Experimentally, SrSi2 (cubic, P4332) has a density of 3.35 g/cm³.
Task: estimate the DFT-PBE result for trigonal SrSi2 in P-3m1.
Answer: mass density 3.37 g/cm^3, cohesive energy 3.94 eV/atom and DOS at EF 0.21 per eV per atom

Q: What does DFT-r2SCAN give for tetragonal TiNiPt2 in I4/mmm?
A: The mass density is 14.76 g/cm^3, the energy above the convex hull of competing phases is 16 meV per atom, the cohesive energy is 5.98 eV/atom and the DOS at EF is 0.54 per eV per atom.

Experimentally, BiB3O6 (α, C2) has a density of 5.033 g/cm³ (single crystal).
Q: What does DFT-r2SCAN give for BiB3O6 in R-3?
A: The mass density is 4.77 g/cm^3, the energy above the convex hull of competing phases is 50 meV per atom and the cohesive energy is 6.05 eV/atom.

Task: estimate the DFT-r2SCAN result for orthorhombic LaPd2Ga in Pnma.
Answer: mass density 8.81 g/cm^3, energy above the convex hull of competing phases -23 meV per atom, cohesive energy 4.64 eV/atom and DOS at EF 0.46 per eV per atom

Experiment gives ZnMoO4 (P-1) a density of 4.34 g/cm³.
Task: estimate the r2SCAN+D4 result for monoclinic ZnMoO4 in P2/c.
Answer: mass density 5.78 g/cm^3 and energy above the convex hull of competing phases -42 meV per atom

Task: estimate the r2SCAN+rVV10 result for LaPt3S4 in Pm-3n.
Answer: mass density 9.39 g/cm^3, energy above the convex hull of competing phases 36 meV per atom, cohesive energy 5.44 eV/atom and DOS at EF 0.46 per eV per atom

Q: What does DFT-r2SCAN give for NiAs-type PtBi in P63/mmc?
A: The mass density is 14.58 g/cm^3, the energy above the convex hull of competing phases is -54 meV per atom, the cohesive energy is 4.26 eV/atom and the DOS at EF is 0.44 per eV per atom.

Task: estimate the DFT-r2SCAN result for orthorhombic Er2Ni2Pb in Cmmm.
Answer: mass density 10.90 g/cm^3, energy above the convex hull of competing phases -8 meV per atom and DOS at EF 0.57 per eV per atom